Crystal; Theory; Energy from the start [eV]
Si: the Si(001) surface with 1 B, 1 Cl and 4 H added, structure 96839f; PBEsol; -4.02
HfO2: monoclinic HfO2 with 2 N and 1 O added, structure 7d63e1; PBEsol; -3.22